Calculated properties

formula & space group & system & functional & remark & maximum zone-center phonon frequency (no LO-TO splitting) [1/cm] \\
\hline
SbRh3 & Pm-3m & +2.4% equibiaxial strain in (001), other strain components zero & DFT (PBEsol) & without LO-TO splitting & 212 \\
Ti2Cr2C3 & C2/m & - & MACE-MPA-0 (machine-learned potential) & without LO-TO splitting & 685 \\
K3RbBeSb2 & R3m & - & r2SCAN+D3(BJ) & without LO-TO splitting & 725 \\
hexagonal close-packed strontium & - & - & PET-OMAD-S (machine-learned potential) & without LO-TO splitting & 97 \\
Hf2Al & I4/mcm & lattice parameters set to Hf2Si values & HSE06 hybrid DFT & without LO-TO splitting & 436 \\
TlBiF4 & P4/mmm & - & DFT (PBEsol) & without LO-TO splitting & 363 \\
Hg4SSeTe2 & R-3m & external pressure of 1.5 GPa & r2SCAN meta-GGA & without LO-TO splitting & 174 \\
Mg6La4CdAg & Fmm2 & - & DFT (PBEsol) & without LO-TO splitting & 251 \\
InCuAsO4 & I-4 & - & DFT (PBEsol) & without LO-TO splitting & 711 \\
MgBe4S2Se3 & R3m & - & DFT (PBEsol) & without LO-TO splitting & 614 \\
Ca2MoO5 & C2 & - & HSEsol & without LO-TO splitting & 856 \\
Ca2MgN2 & C2/m & biaxially strained by -0.5% in the (001) plane & MACE-MPA-0 (machine-learned potential) & without LO-TO splitting & 524 \\
CsRbZn2As2 & P-3m1 & - & PET-OMat-S (machine-learned potential) & without LO-TO splitting & 213 \\
Pt2SSe & P-4m2 & -2% uniaxial strain parallel to [110] & HSE06 hybrid DFT & without LO-TO splitting & 438 \\
TiTaWPt & P4mm & - & DFT (PBEsol) & without LO-TO splitting & 288 \\
VIr2Zn & P4/mmm & biaxially strained by +2% in the (001) plane & r2SCAN meta-GGA & without LO-TO splitting & 293 \\
HfTaTi2N4 & Pmmm & - & PET-MAD-S 1.6 (machine-learned potential) & without LO-TO splitting & 595 \\
Li2PbGeS4 & I-42m & -1.2% uniaxial strain parallel to [001] & r2SCAN meta-GGA & without LO-TO splitting & 391 \\
Sr6AgN & C2/m & - & r2SCAN meta-GGA & without LO-TO splitting & 275 \\
calcium metagermanate perovskite & Pnma & -0.5% uniaxial strain parallel to [001] & DFT (PBEsol) & without LO-TO splitting & 753 \\
Na2MgHgF6 & R3 & -1% uniaxial strain parallel to [1-100] & r2SCAN meta-GGA & without LO-TO splitting & 461 \\
AgInC4P2N2 & Cmm2 & - & PET-OMAD-S (machine-learned potential) & without LO-TO splitting & 2237 \\
AgSbSn & I4mm & - & DFT (PBEsol) & without LO-TO splitting & 109 \\
InScAl3N5 & R3m & - & r2SCAN meta-GGA & without LO-TO splitting & 830 \\
MgCdTeS & Pm & - & r2SCAN meta-GGA & without LO-TO splitting & 334 \\
In6As5Sb & Pmm2 & - & GFN1-xTB (tight binding) & without LO-TO splitting & 232 \\
SrCaHf2O6 & Pmc2_1 & - & r2SCAN meta-GGA & without LO-TO splitting & 803 \\
BeAg2GeS4 & I-42m & lattice parameters set to BeAg2SnS4 values & DFT-LDA & without LO-TO splitting & 506 \\
CuSnBi & P6_3mc & external pressure of 1 GPa & HSE06 hybrid DFT & doubtful: it relaxed to a cell whose proportions differ from the given one's by over 8%; without LO-TO splitting & 154 \\
Ag2AlBS4 & I-4 & - & MACE-MPA-0 (machine-learned potential) & without LO-TO splitting & 540 \\
MoPtCu & P-6m2 & - & HSE06 hybrid DFT & without LO-TO splitting & 261 \\
Ti6O & P-31m & +2% uniaxial strain along [11-20] & DFT (PBEsol) & without LO-TO splitting & 517 \\